Calculated properties

Task: estimate the ωB97X-D3(BJ) result for the transition state of the gas-phase protolysis Pt(acac)2 + HCl → Pt(acac)Cl + Hacac (singlet path; Hacac: acetylacetone (enol), acac: acetylacetonate).
Answer: Pt···O separation in the bond undergoing cleavage 2.00 Å, Mayer bond order (MBO) of the Pt–O bond being broken 0.72, H···Cl separation in the bond undergoing cleavage 1.61 Å, Mayer bond order (MBO) of the H–Cl bond being broken 0.46, r_Pt–Cl (forming bond) 2.76 Å and Mayer's bond order for the nascent platinum-chlorine bond 0.35

Q: What does scalar-relativistic Hartree-Fock give for a free pair of neutral manganese and barium atoms (lowest electronic state found, relative to the separate atoms) (remark: not checked against measurements)?
A: The E_int at R = 0.3 Å is 8606.8 eV, the E_int at R = 0.35 Å is 5820.1 eV, the E_int at R = 0.4 Å is 4090.3 eV, the E_int at R = 0.45 Å is 2926.9 eV, the E_int at R = 0.5 Å is 2092.8 eV and the E_int at R = 0.6 Å is 1132.2 eV.

Task: estimate the r2SCAN meta-GGA result for Rh (Fm-3m, no. 225) (in tension along [110], other stresses relaxed).
Answer: stored elastic energy at 11.2% elongation 134.1 meV per atom and stored elastic energy at 12.5% elongation 153.1 meV per atom

Task: estimate the r2SCAN+rVV10 result for the reaction O-[C5H13O2Si]* + MoO2Cl2 → O-MoOCl2(O[C5H13O2Si])* at a full inhibitor layer of trimethoxy(propyl)silane (bound by Si(nPr)(OMe)3 + H* → SiC5H13O2* + CH4O; 2.5 per nm²) on amorphous HfO2 with 6.7 OH per nm² (1.19 nm² cell) (remark: an unconfirmed saddle; one patch of a glass that a learned potential made).
Answer: Bader charge of the reacting Si atom at the transition state 3.19 e and Bader charge of the reacting Mo atom at the transition state 2.58 e

Q: What does HSE06 ΔSCF on r2SCAN+rVV10 geometries give for a surface Ga atom (bonded to 3 N, and to C of the adsorbate; 0.2 Å above the adsorbate-free surface's top heavy atom) beside reacted InMe3 (split into CH3In (on Ga and N), CH3 (on N) and CH3 (on Ga)) on bare GaN(10-10) surface (coverage 1.01 per nm²) (remark: its lab check passed, but had no case like this; its calibration, in a metal, may not carry over; other products may be lower)?
A: The EB(Ga 2p3/2) (adsorbate-free surface E_vac = 0, calibrated to one experimental line) is 1120.96 eV.

Q: What does DD-PBE0 give for interstitial Cl in amorphous In-Ga-Zn oxide (In:Ga:Zn = 2:3:1) (at a site where it rests at charge -1 as a chloride ion, with Cl bonded to In at 2.62 Å, Ga at 2.66 Å, In at 2.69 Å, In at 2.72 Å, Fermi level at the conduction band minimum, against ½Cl2) (remark: a learned potential made the glass; not checked against measurements; one site in one model)?
A: The defect formation energy E^f[X^q] for q = -1 is -1.43 eV.

Q: What does ωB97M-V/SMD//B3LYP-D4 give for the first transition state in the aqueous cleavage of the Si-O bond of SiF3-OSi(OH)3 (a cluster model of SiO2) by OH⁻ (3 further explicit waters, etchant at 1 mol/L, associative path; at this point: Si-O forms and H transfer) (remark: the vibrations don't confirm a saddle)?
A: The Si-O WBO (bond to leaving group) is 0.80, the IAO partial charge of the central Si is 2.08 e, the IAO charge on the leaving O is -1.02 e and the Wiberg bond index of the forming Si–O bond is 0.19.

Task: estimate the ωB97M-V//ωB97X-D3(BJ) result for the gas-phase dissociation SOF3⁻ → SOF2 + F⁻ (remark: not checked against measurements).
Answer: energy change on dissociation at 0 K 1.93 eV